DFT results

NiTi2Zn5 in I4/mmm, (100) slab, slab thickness = 9.6 Å | DFT-LDA (remark: doubtful) | WF: 4.28 eV
Zr3CoGe2 in Pnma, (001) surface, 5.2 Å film | DFT (PBEsol) | WF: 3.93 eV
CuTa in P4/nmm, (101) slab, slab thickness = 10.4 Å | HSE03 | WF: 4.51 eV
In3Ru, slab model of the (100) surface, thickness ≈ 7 Å, Ga substituted for the outermost In | HSE06 hybrid DFT (remark: doubtful: this k-mesh is coarse for a metal) | WF: 3.88 eV
La6PtSe5 in C2/m, (010) slab, slab thickness = 6.4 Å | DFT (PBEsol) (remark: doubtful) | WF: 2.81 eV
platinum monoboride, slab model of the (100) surface, thickness ≈ 8 Å, Co substituted for the outermost Pt | DFT (PBEsol) | WF: 5.34 eV
CuH2Ti2 in I4/mmm, (100) slab, slab thickness = 6.2 Å | r²SCAN+rVV10 | WF: 4.04 eV
B4Co2Ta in Immm, (100) slab, slab thickness = 7.6 Å | r2SCAN meta-GGA | WF: 5.20 eV
SrScP, (100) film, about 10 Å thick (on the ordered crystal's own axes) | HSE06 hybrid DFT | WF: 3.13 eV
Ge4ScTi in Amm2, (010) slab, slab thickness = 9.3 Å | r2SCAN meta-GGA | WF: 4.24 eV
lanthanum antimonide, slab model of the (110) surface, thickness ≈ 15 Å, Gd substituted for the outermost La | DFT (PBEsol) | WF: 3.81 eV
AgMo5 in P2/m, (100) slab, slab thickness = 10.7 Å | DFT-LDA | WF: 4.28 eV
HfMgSn2 in R-3m, (10-10) slab, slab thickness = 3.8 Å | DFT (PBEsol) | WF: 4.12 eV
Au2InZn2 in I4/mmm, (101) slab, slab thickness = 10.7 Å | HSE06 hybrid DFT | WF: 4.16 eV
LaMg5Y2 in I4/mmm, (100) slab, slab thickness = 5.3 Å | HISS | WF: 3.35 eV
PtTa5W4 in P4/mmm, (110) slab, slab thickness = 4.6 Å | HSE06 hybrid DFT | WF: 4.71 eV
Ag3Cu, (110) film, about 8 Å thick ({100} on the underlying cubic axes), with Zn for the outermost Ag | r2SCAN meta-GGA | WF: 4.26 eV
rutile molybdenum dioxide, (110) slab, slab thickness = 6.9 Å | SCAN+rVV10 | WF: 5.86 eV [observed: MoO2 (P21/c): work function = 5.9 eV (photoemission spectroscopy)]
ZrSiTe in P4/nmm, sheet, 1 layer | DFT-LDA (remark: doubtful) | WF: 4.95 eV
Mg3RuSc4 in P4/mmm, (110) slab, slab thickness = 6.8 Å | BEEF-vdW | WF: 3.64 eV
AlLa2Si, slab model of the (110) surface, ≈10-Å-thick layer with the outermost La substituted by Ce, indices in the ordered crystal's lattice basis | DFT (PBEsol) | WF: 2.90 eV
Sc2ZrIn, (100) film, about 13 Å thick ({110} on the underlying tetragonal axes), with Ti for the outermost Sc | r2SCAN meta-GGA | WF: 3.71 eV
Au8ZnAl2 in P-1, (001) surface, 13.2 Å film | SOGGA | WF: 4.87 eV
GaPd5Pt6 in Immm, (001) slab, slab thickness = 5.8 Å | DFT-LDA | WF: 5.55 eV